First-principles data

niobium titanium selenide (Nb₂TiSe₆), As(Se) (next to 1 Nb and 2 Ti) in a sheet, 1 out of 18
functional: r²SCAN+rVV10
work function: 5.16 eV

AlIn3PAsSb2 in Amm2
functional: r²SCAN+rVV10
remark: doubtful: it includes the strain energy of another functional's geometry
ΔE_mix vs. Amm2 Al₄PAsSb₂ and Amm2 In₄PAsSb₂: 18.39 meV/atom

LaCaPTe in R3m, (112̄0) surface, 15.1 Å thin film
functional: HSE06
mean nearest-neighbour distance: 2.940 Å
slab thickness d between the centres of the outermost atoms: 13.48 Å
shortest interatomic contact: 2.761 Å

VPO₄F in P1̄, neutral P(V) (site 2 of 2), simulation box of 28 atoms
functional: PBEsol
calculated widest gap in the density of states around EF: 1.530 eV
calculated energy separation between the highest filled and lowest empty states: 0.000 eV

indium gold antimonide (InAu₂Sb) in P4/mmm, Ge(Sb), 1 out of 8
functional: WC
D(E) averaged from about 0.4 eV below to about 0.4 eV above EF: 0.419 states/eV per atom

cadmium oxide (CdO), (110) film, ≈11-Å-thick layer
functional: PBEsol
ionization potential (IP): 4.87 eV

La₃IrAu intermetallic in Cmcm
functional: vdW-DF-cx
remark: doubtful: it includes the strain energy of another functional's geometry
E_f: -0.59 eV/atom

TaSnSe2 in P-6m2
functional: PBEsol
D(E) averaged from about 0.2 eV below to about 0.2 eV above EF: 0.394 states/eV per atom
⟨vF⟩: 4.603 10⁵ m/s
polycrystalline shear modulus in the Voigt-Reuss-Hill approximation: 24.12 GPa
Hill-averaged Young's modulus: 64.87 GPa
elastic stiffness coefficient c11: 138.5 GPa
elastic stiffness coefficient c12: 35.04 GPa

CuMn₂As₂O₈ in P1̄
functional: r²SCAN
largest local magnetic moment (spin contribution): 4.302 μ_B

MgTe in R-3m, sheet, 2 layers
functional: HSE06+D3
ionization potential (IP): 6.29 eV

PtNiCu2Al6 in Cm, (010) surface, 4.1 Å film
functional: r²SCAN
γ_surf: 1.48 J m-2

Ti₃MoRh₂ intermetallic in P3̄m1
functional: PET-OMat-S (machine-learned potential)
elastic stiffness coefficient c44: 92.72 GPa
Poisson's ratio (Hill): 0.310
polycrystalline longitudinal sound velocity: 5.990 km/s
polycrystalline shear wave velocity: 3.141 km/s
elastic Debye temperature θD: 423.1 K

sodium lithium rhodium sulfide (Na₂LiRh₃S₆) in R3̄
functional: HSE12s
mh* (harmonic average over directions): 1.647 m₀
polycrystalline shear modulus in the Voigt-Reuss-Hill approximation: 41.61 GPa
Hill-averaged Young's modulus: 105.9 GPa
max. Γ phonon freq. (computed cell): 359.3 1/cm
ΔE_mix vs. P3̄m1 LiRhS₂ and P3̄m1 NaRhS₂: 12.47 meV/atom
Poisson's ratio (Hill): 0.273

Ti2CrMoC4 in P-1
functional: PBEsol
D(E) averaged from about 0.4 eV below to about 0.4 eV above EF: 0.398 states/eV per atom
largest local magnetic moment (spin contribution): 0.906 μ_B

Ti₂Ga intermetallic in Cmcm, Mo(Ti) (next to 4 Ga and 8 Ti), 1 out of 24
functional: PBEsol
substitution energy: -0.05 eV

copper bismuth selenide (Cu₃BiSe₄) in I4̄2m, Zr(Bi), 1 out of 4
functional: PBEsol
D(E) averaged from about 0.4 eV below to about 0.4 eV above EF: 0.563 states/eV per atom

V₁₁Ir intermetallic in C2/m
functional: HSE06
D(E) averaged from about 0.4 eV below to about 0.4 eV above EF: 0.935 states/eV per atom

potassium indium telluride (KInTe₂) in I4/mcm, (100) surface, 4.3 Å thin film
functional: r²SCAN
electron affinity χ: 3.30 eV

Sn4S3Se3Te2 in Pm, neutral Sn vacancy (next to 2 S and 4 Se), 24-atom cell, from the pure elements
functional: HSE06+D3(BJ)
remark: doubtful: it includes the strain energy of another functional's geometry
formation energy E_f: 3.81 eV

cobalt selenide (Co₂Se₃) in R3̄c, (0001) surface, 10.3 Å thin film
functional: r²SCAN
ionization potential (IP): 4.89 eV

tungsten titanium molybdenum telluride (W₂TiMoTe₈) in P1, Al(Mo), 1 out of 4
functional: HSE06
remark: doubtful: it includes the strain energy of another functional's geometry
substitution energy: 0.76 eV

tantalum vanadium boride (TaVB₄) in P6/mmm, (112̄0) surface, 4.6 Å thin film
functional: optB88-vdW
remark: doubtful: it includes the strain energy of another functional's geometry
γ_surf: 3.07 J m-2

manganese iron germanide (MnFe₂Ge) in F4̄3m, (110) surface, 6.0 Å thin film
functional: LDA
net spin moment: 1.69 μB per atom

CaSrSCl₂ in P2/m
functional: HSE06+D3(BJ)
B0: 28 GPa

WRh₈ intermetallic in I4/mmm
functional: rev-vdW-DF2
remark: doubtful: it includes the strain energy of another functional's geometry
E_f: -0.13 eV/atom

HfCu₂Al intermetallic in P6₃/mmc, (101̄0) surface, 3.6 Å thin film
functional: HSE03
remark: doubtful: it includes the strain energy of another functional's geometry
γ_surf: 2.17 J m-2

RhCo₂ intermetallic in P4/nmm
functional: optPBE-vdW
net spin moment: 1.10 μB per atom

CrB-type NiB, Li(Ni), 1 out of 12
functional: MACE-MPA-0 (machine-learned potential)
substitution energy: 0.43 eV

Cd₆SSe₄Te in C2, (100) surface, 6.5 Å thin film
functional: PBEsol
ionization potential (IP): 5.57 eV

Ca4H6BrCl in C2/m
functional: sX-LDA
calculated band gap: 2.13 eV

TaIrNi₄ intermetallic in F4̄3m
functional: SevenNet-l3i5 (machine-learned potential)
E_f: -0.30 eV/atom

In₆P₅As in Pm, Si(P) (site 2 of 5), 1 out of 10
functional: HSE06
remark: doubtful: it includes the strain energy of another functional's geometry
substitution energy: 2.09 eV